Simulation summary

Q: What does r²SCAN give for NaLa2TlS4 [P2/m]?
A: The ΔEf is -1.93 eV/atom.

Task: estimate the GGA-PBEsol result for monoclinic MgGeAl2In2O8 [No. 8].
Answer: CBM effective mass 1.52 m_0